DFT results

- Ba2SrUO6 in R-3: r2SCAN ΔE to next CB 0.75 eV, hole mass 2.8 mₑ, valence band DOS mass 9.8 mₑ, 300 K effective density of valence-band states NV 7.7e+20 per cm³, energy spacing of the two uppermost valence bands 0.00 eV
- LiPaF6 in R-3: r2SCAN ΔE to next CB 0.50 eV, hole mass 2.9 mₑ, valence band DOS mass 8.2 mₑ, 300 K effective density of valence-band states NV 5.9e+20 per cm³, energy spacing of the two uppermost valence bands 0.11 eV
- LaSiF7 in P2_1/c: r2SCAN ΔE to next CB 0.00 eV, hole mass 13 mₑ, valence band DOS mass 17 mₑ, 300 K effective density of valence-band states NV 1.8e+21 per cm³, energy spacing of the two uppermost valence bands 0.00 eV
- CeHfTi2O8 in I-4: r2SCAN ΔE to next CB 0.00 eV, hole mass 1.9 mₑ, valence band DOS mass 4.9 mₑ, 300 K effective density of valence-band states NV 2.7e+20 per cm³, energy spacing of the two uppermost valence bands 0.00 eV
- Na6CeO5 in I4mm: r2SCAN ΔE to next CB 0.14 eV, hole mass 3.5 mₑ, valence band DOS mass 20 mₑ, 300 K effective density of valence-band states NV 2.3e+21 per cm³, energy spacing of the two uppermost valence bands 0.00 eV
- Ra2PbCeO6 in R-3: r2SCAN ΔE to next CB 0.01 eV, hole mass 1.3 mₑ, valence band DOS mass 9.4 mₑ, 300 K effective density of valence-band states NV 7.2e+20 per cm³, energy spacing of the two uppermost valence bands 0.00 eV
- NaCeO(PO4) in C2/c: r2SCAN ΔE to next CB 0.00 eV, hole mass 2.7 mₑ, valence band DOS mass 7.3 mₑ, 300 K effective density of valence-band states NV 4.9e+20 per cm³, energy spacing of the two uppermost valence bands 0.21 eV
- LiCaNpO5 in C2/c: r2SCAN ΔE to next CB 0.00 eV, hole mass 2.5 mₑ, valence band DOS mass 2.6 mₑ, 300 K effective density of valence-band states NV 1e+20 per cm³, energy spacing of the two uppermost valence bands 0.20 eV
- Ba2CaUO6 in C2/m: r2SCAN ΔE to next CB 0.75 eV, hole mass 2.9 mₑ, valence band DOS mass 7.1 mₑ, 300 K effective density of valence-band states NV 4.8e+20 per cm³, energy spacing of the two uppermost valence bands 0.01 eV